Computed values

Formula  Space group  Case  Theory  Result
monoclinic Ga₂Al₂N₃P  Cm  +1% uniaxial strain along [001]  PET-OMat-S (machine-learned potential)  total energy per atom referenced to zero strain 0.717 meV per atom; applied uniaxial stress (σ > 0 for tension) 1.717 GPa
orthorhombic FePtNi₁₄  Amm2  -0.75% biaxial strain in the (100) plane  EAM (force field)  total energy per atom referenced to zero strain 1.556 meV per atom; average in-plane stress (tensile positive) -3.061 GPa
tetragonal ZrIr₂Co  P4/mmm  -2.4% biaxial strain in the (100) plane  PET-OMat-S (machine-learned potential)  total energy per atom referenced to zero strain 21.70 meV per atom; average in-plane stress (tensile positive) -10.03 GPa
Ir2InB  Cmcm  -1% uniaxial strain along [010]  r²SCAN  total energy per atom referenced to zero strain 1.154 meV per atom; applied uniaxial stress (σ > 0 for tension) -2.621 GPa
trigonal CuZnO₂  P3m1  -2% uniaxial strain along [1-100]  PET-OMat-S (machine-learned potential)  total energy per atom referenced to zero strain 1.383 meV per atom; applied uniaxial stress (σ > 0 for tension) -1.793 GPa
rhombohedral In₂Al₅Sb₆As  R3m  -1.5% biaxial strain in the (0001) plane  r2SCAN-L  total energy per atom referenced to zero strain 4.933 meV per atom; average in-plane stress (tensile positive) -1.733 GPa
MgCo6GaC2  Fm-3m  +3% uniaxial strain along [111], other dimensions held  PET-OMat-S (machine-learned potential)  total energy per atom referenced to zero strain 8.862 meV per atom; applied uniaxial stress (σ > 0 for tension) 8.679 GPa
monoclinic PtPdV₆Si₄  Pm  -1% uniaxial strain along [010]  PET-OMat-S (machine-learned potential)  total energy per atom referenced to zero strain 0.516 meV per atom; applied uniaxial stress (σ > 0 for tension) -1.204 GPa
orthorhombic CuInTe₂  Pmn2₁  +3% biaxial strain in the (001) plane  r²SCAN  total energy per atom referenced to zero strain 8.980 meV per atom; average in-plane stress (tensile positive) 1.517 GPa
W3S2Se2Te2  P3m1  -2% biaxial strain in the (0001) plane  MACE-MPA-0+D3(BJ) (machine-learned potential)  total energy per atom referenced to zero strain 10.15 meV per atom; average in-plane stress (tensile positive) -3.995 GPa
tetragonal CuCdGe₂As₄  I4̄  +2.4% biaxial strain in the (001) plane, other dimensions held  r²SCAN  total energy per atom referenced to zero strain 11.27 meV per atom; average in-plane stress (tensile positive) 3.120 GPa
trigonal Nb₆C₅N  P3̄1m  -1% biaxial strain in the (0001) plane  PET-OMAD-S (machine-learned potential)  total energy per atom referenced to zero strain 4.130 meV per atom; average in-plane stress (tensile positive) -6.181 GPa
orthorhombic ScIn₃AlN₅  Imm2  +2% biaxial strain in the (001) plane  PBEsol  total energy per atom referenced to zero strain 4.343 meV per atom; average in-plane stress (tensile positive) 2.401 GPa
Sn₂SeTe  -  2D sheet, +2.4% biaxial strain in its plane  PET-OMat-S (machine-learned potential)  total energy per atom referenced to zero strain 7.861 meV per atom; mean normal membrane stress (tension positive) 1.962 N/m
hexagonal Pd₂Pb  P6₃/mmc  +1% biaxial strain in the (0001) plane  PBEsol  total energy per atom referenced to zero strain 3.091 meV per atom; average in-plane stress (tensile positive) 2.731 GPa
trigonal InGa₃Al₄N₈  P3m1  +2.25% uniaxial strain along [0001]  PET-MAD-S 1.6 (machine-learned potential)  total energy per atom referenced to zero strain 6.094 meV per atom; applied uniaxial stress (σ > 0 for tension) 7.631 GPa